{"compound": "CaMg4Hf", "space_group": "P-6m2, hexagonal", "system": "neutral hafnium vacancy defect (v_{Hf}), 36 atoms per supercell", "method": "DFT (PBE)", "density of states within about 0.4 eV of the Fermi level [states/eV per atom]": 0.916}
{"compound": "TiMoCS", "space_group": "P-6m2, hexagonal", "system": "phosphorus-on-sulfur substitution (P_{S}) (next to 6 Mo), 12.5% P doping", "method": "DFT (PBEsol)", "density of states within about 0.4 eV of the Fermi level [states/eV per atom]": 0.485}
{"compound": "PtFeCo6", "space_group": "Fm-3m, cubic", "method": "revPBE", "density of states within about 0.4 eV of the Fermi level [states/eV per atom]": 1.068, "spin polarisation near the Fermi level [%]": -58.46, "largest spin moment on one atom [μB]": 2.782}
{"compound": "ZrNbMo2S8", "space_group": "P3m1", "method": "GFN1-xTB (tight binding)", "remark": "doubtful: it relaxed to a cell whose proportions differ from the given one's by over 8%", "density of states within about 0.4 eV of the Fermi level [states/eV per atom]": 0.356}
{"compound": "AlB4N4P", "space_group": "R3m, rhombohedral", "system": "silicon-on-boron substitution (Si_{B}) (site 4 of 4), 1 out of 16", "method": "DFT-LDA", "density of states within about 0.4 eV of the Fermi level [states/eV per atom]": 0.081}
{"compound": "Ga3AlN3P", "space_group": "P3m1, trigonal", "method": "DFT-LDA", "density of states within about 0.4 eV of the Fermi level [states/eV per atom]": 0.067}
{"compound": "C40 tantalum disilicide", "space_group": "P6_222, hexagonal", "method": "DFT (PBEsol)", "density of states within about 0.4 eV of the Fermi level [states/eV per atom]": 0.311}
{"compound": "AgAl6", "space_group": "C2/m, monoclinic", "system": "neutral silver vacancy defect (v_{Ag}), 28 atoms per supercell", "method": "DFT (r2SCAN)", "density of states within about 0.4 eV of the Fermi level [states/eV per atom]": 0.389}
{"compound": "MoN (molybdenum mononitride)", "space_group": "P6_3/mmc, hexagonal", "system": "neutral nitrogen vacancy defect (v_{N}), 32 atoms per supercell", "method": "TPSS", "density of states within about 0.4 eV of the Fermi level [states/eV per atom]": 0.398}
{"compound": "Nb3CN2", "space_group": "Amm2, orthorhombic", "system": "vanadium-on-niobium substitution (next to 6 N), 16.7% V doping", "method": "DFT (r2SCAN)", "remark": "doubtful: the average over energy may be far from the value at the Fermi level itself, and can even change the other way", "density of states within about 0.4 eV of the Fermi level [states/eV per atom]": 0.426}
{"compound": "Pt3Bi2S2", "space_group": "I2_13, cubic", "system": "neutral bismuth vacancy defect (v_{Bi}), 28 atoms per supercell", "method": "DFT (r2SCAN)", "density of states within about 0.4 eV of the Fermi level [states/eV per atom]": 0.253}
{"compound": "C49 zirconium disilicide", "system": "neutral zirconium vacancy defect (v_{Zr}), 30 atoms per supercell", "method": "DFT (PBEsol)", "density of states within about 0.4 eV of the Fermi level [states/eV per atom]": 0.237}
{"compound": "ordered Ba0.5Sr0.5ZnGe", "space_group": "P-6m2, hexagonal", "method": "WC", "density of states within about 0.4 eV of the Fermi level [states/eV per atom]": 0.397}
{"compound": "ZrTi5N6", "space_group": "C2/m, monoclinic", "method": "DFT (PBE)", "density of states within about 0.4 eV of the Fermi level [states/eV per atom]": 0.399}
{"compound": "NbSe2 (niobium diselenide)", "system": "phosphorus-on-selenium substitution (P_{Se}) in a sheet, +0.5% in-plane biaxial strain, 12.5% P doping", "method": "DFT (PBEsol)", "density of states within about 0.4 eV of the Fermi level [states/eV per atom]": 0.485}
{"compound": "SrAl4", "space_group": "I4/mmm, tetragonal", "system": "neutral strontium vacancy defect (v_{Sr}), 45 atoms per supercell", "method": "DFT (r2SCAN)", "density of states within about 0.4 eV of the Fermi level [states/eV per atom]": 0.263}
{"compound": "TaWAs4", "space_group": "Cm, monoclinic", "system": "neutral arsenic on the tungsten site (As_{W}), 36 atoms per supercell", "method": "DFT (r2SCAN)", "density of states within about 0.4 eV of the Fermi level [states/eV per atom]": 0.295}
{"compound": "NbSeTe", "space_group": "P3m1", "system": "Sb substituting for Se (site 2 of 4), 25% Sb", "method": "rev-vdW-DF2", "density of states within about 0.4 eV of the Fermi level [states/eV per atom]": 0.829}
{"compound": "Mo3ReS4Te4", "space_group": "Pm, monoclinic", "system": "neutral tellurium vacancy defect (v_{Te}) (site 2 of 4), 24 atoms per supercell", "method": "PBE+D3(BJ)", "density of states within about 0.4 eV of the Fermi level [states/eV per atom]": 0.238}
{"compound": "TiSnS2Se2", "system": "two-dimensional crystal", "method": "DFT-LDA", "density of states within about 0.4 eV of the Fermi level [states/eV per atom]": 0.267}
{"compound": "PtAu4", "space_group": "R-3m, rhombohedral", "system": "zinc-on-platinum substitution (Zn_{Pt}), 1 out of 7", "method": "rev-vdW-DF2", "density of states within about 0.4 eV of the Fermi level [states/eV per atom]": 0.334}
{"compound": "NbWS2Te2", "space_group": "P-6m2", "system": "neutral W-on-Te antisite, 24-atom cell", "method": "rev-vdW-DF2", "density of states within about 0.4 eV of the Fermi level [states/eV per atom]": 0.345}
{"compound": "PbGeCSi", "space_group": "R3m, rhombohedral", "system": "phosphorus-on-carbon substitution (P_{C}), 25% P doping", "method": "LAK", "density of states within about 0.4 eV of the Fermi level [states/eV per atom]": 0.162}
{"compound": "MgY2Ge2", "space_group": "P4/mbm, tetragonal", "method": "DFT (PBEsol)", "density of states within about 0.4 eV of the Fermi level [states/eV per atom]": 0.318}